rev-vdW-DF2 gives an ordered monolayer of the silanetriol C12H12O3Si (O-H* + R-Si(OH)3 → O-Si(OH)2R* + H2O, R = biphenyl-4-yl) on hexagonal 4H-SiC(0001) with one OH per top-layer Si (4.07 molecules per nm², 2 per cell) (remark: on the hexagonally stacked one of this polytype's two terraces; the silanes aren't cross-linked) a mean number of bonds to the surface of 1 per molecule and a mean bond length from the molecule's Si to the surface's O of 1.64 Å.
r²SCAN+rVV10 predicts that the reaction O-H* + Fe(iPr-amd)2 → O-Fe(iPr-amd)* + HiPr-amd (first ligand exchange; iPr-amd = N,N'-diisopropylacetamidinato) on OH-terminated α-Al2O3(0001) with a bridging-OH coverage of 15.3 per nm² (1.37 nm² cell) (remark: crowded by its periodic images) has a H-N distance at the transition state (a bond that the reaction forms) of 1.33 Å, a Fe-O distance at the transition state (a bond that the reaction forms) of 2.20 Å, a O-H distance at the transition state (a bond that the reaction breaks) of 1.23 Å, a Fe-N distance at the transition state (a bond that the reaction breaks, shorter of two) of 2.04 Å, a Fe-N distance at the transition state (a bond that the reaction breaks, longer of two) of 2.87 Å and a lower bound on the transition state's imaginary frequency of 1086 cm-1.
harmonic transition-state theory on r²SCAN+rVV10//rev-vdW-DF2 gives the reaction Co(acac)3* → Co(CH3C(O)CHC(CH2)O)(acac)2* + H* on Si-terminated CoSi2(111) precovered with 6.1 H per nm² (1.49 nm² cell, acac: acetylacetonate) (remark: the same calculation in rev-vdW-DF2 missed its lab check on clean surfaces' barriers; may be too fast, as any rise to the separated fragments isn't counted) a log10 of the forward rate constant in s⁻¹ (200 °C) of 6.7, a log10 of the forward rate constant in s⁻¹ (300 °C) of 8.1 and a log10 of the forward rate constant in s⁻¹ (400 °C) of 9.2.
LAK on r²SCAN geometries gives a Ga atom (with a share of the trapped electrons; neighbours O at 1.82, 1.90 and 2.00 Å; nearest metal Zn at 2.39 Å; 1.39 Å from the defect) at an O vacancy (charge 0; the missing O was bonded to 2 Ga and 1 Zn; nearest metals Ga at 1.4 Å, Zn at 1.8 Å, Ga at 2.0 Å, Zn at 3.1 Å and Zn at 3.2 Å) in amorphous gallium zinc oxide with an atomic Ga:Zn ratio of 1:1 (remark: such values missed their lab check; a learned potential made the glass) a quadrupole coupling C_Q of ⁷¹Ga of -34.1 MHz and a field-gradient asymmetry η of 0.46.
PBE0-D3(BJ)/SMD//B3LYP-D4 predicts that the aqueous-phase reaction between H2O and SiH3(OH) forming SiH2(OH)2 and H2 (undissociated molecules at 1 mol/L in pure water, no explicit solvent) (remark: checked against only a few measurements) has a Gibbs energy of reaction at 25 °C of -76.9 kJ/mol.
PBEsol ΔSCF on HSE06 geometries gives a Ga atom (bonded to 3 O at 1.85 to 1.92 Å and 1 In at 2.77 Å; 1.5 Å from the defect's centre; 6.8 Å into the amorphous InGaZnO4 from the interface) at an O vacancy (charge 0; 6.3 Å into the amorphous InGaZnO4 from the interface) in a stack of amorphous HfO2 on amorphous InGaZnO4 (remark: atoms' shifts narrowly missed their lab check; one small model of the interface; includes a wider rearrangement of the stack) a core-level Ga 2p binding-energy shift (relative to the mean line inside the amorphous InGaZnO4 without the defect) of -0.36 eV, an initial-state part of the Ga 2p shift (relative to the mean line inside the amorphous InGaZnO4 without the defect) of 0.23 eV and a final-state (screening) part of the Ga 2p shift (relative to the mean line inside the amorphous InGaZnO4 without the defect) of -0.59 eV.
HSE06 hybrid DFT gives S on Si's site next to S on Si's site in diamond cubic Si (Fd-3m) (charge +1, spin 1/2, about D3d symmetry, nucleus: Si with 4 Si at 2.35 to 2.36 Å, 4.47 Å from the atom with the most spin, mean of 6 alike) (remark: probably depends on the cell's size; sensitive to the k-mesh) a net spin on the atom (in its Voronoi cell) of 0.002 electrons and a net s spin on the atom (in its PAW sphere) of 0.001 electrons.
rev-vdW-DF2 predicts that the loss of one H atom from adsorbed Rh(CH2CHCH2)3 to the Rh(100) surface, leaving Rh(CH2CHCH2)2(CH2CHCH)* and H* (remark: this method missed its lab check; it probably has a faster way to split) has an energy of the transition state relative to the gas-phase reactant of -3.97 eV.
PBEsol ΔSCF on r²SCAN+rVV10 geometries gives a surface O atom (bonded to H and 2 Zn; accepting an H bond from O; 0.1 Å above the adsorbate-free surface's top heavy atom) beside the adsorbed product of the step O-H* + Ta(NMe2)5 → O-Ta(NMe2)4* + HNMe2 on hydroxylated wurtzite ZnO(0001), with 5.6 bridging OH per nm² (coverage 0.92 per nm²) (remark: its lab check passed, but had no case like this; the slab has an unscreened polarization field; the slab's own field lowers the top's lines by roughly 0.2 eV against the substrate's; the product may have lower forms) a core-level O 1s binding energy (from the vacuum level of the adsorbate-free surface, calibrated to one measured line) of 534.50 eV and a core-level O 1s binding-energy shift (relative to the substrate's own line) of 0.98 eV.
RPBE//r²SCAN+rVV10 predicts that the reaction O-H* + O-SnCl3* → (O)2SnCl2* + HCl (later ligand exchange; following O-H* + SnCl4 → O-SnCl3* + HCl; the grafted Sn is bonded to one O and one OH of the surface) on hydroxylated rutile SnO2(110), with 4.7 terminal OH and 4.7 bridging OH per nm² (1.29 nm² cell) (remark: not checked against measurements; sensitive to the slab's thickness) has a reaction energy (to the separated products) of 0.80 eV, a reaction energy (to the adsorbed products, before desorption) of 0.73 eV and a desorption energy of the gaseous product of 0.07 eV.
harmonic transition-state theory on optB88-vdW//rev-vdW-DF2 gives the reaction Ti(CH3)2Cp2* → Ti(cyclo[CCHCHCHCH])(CH3)2(Cp)* + H* on Si/Ti-terminated C54-TiSi2(131) (axes a < b < c) (remark: the same calculation in rev-vdW-DF2 missed its lab check on barriers) a log10 of the forward rate constant in s⁻¹ (200 °C) of 4.3, a log10 of the forward rate constant in s⁻¹ (300 °C) of 5.8, a log10 of the forward rate constant in s⁻¹ (400 °C) of 6.8 and a log10 of the reaction probability per collision from the gas (300 °C) of 0.0.
r2SCAN meta-GGA predicts that the Al_Si defect near the interface of Si3N4 with the polar faces of Al0.25Ga0.75N (1.7 Å into the amorphous Si3N4 from interface 1, the metal face, (0001), of Al0.25Ga0.75N against Si3N4, at a site bonded to 4 N) (remark: one site in one model; one charge is only metastable; the glass itself may hold the carrier; the same calculation in HSE06 missed its lab check) has a transition level above valence band of Al0.25Ga0.75N (0/-1) of 0.61 eV.